Simulation summary

[r2SCAN molecular dynamics] monolayer of MoS2, one impact of a neutral 25 eV F atom, incident along the normal, aimed at a point 0.1 Å from the highest Mo atom, on a line that passes 1.77 Å from S at the top and 1.80 Å from S at the top, slab at 0 K (remark: not checked against measurements; one trajectory, not a mean): final translational energy E_f of scattered F = 6.64 eV, final-to-initial energy ratio of scattered F = 26.6 %, angle of reflection θ_r of F relative to the normal = 18 °, total scattering angle of reflected F with respect to the incident beam direction = 162 °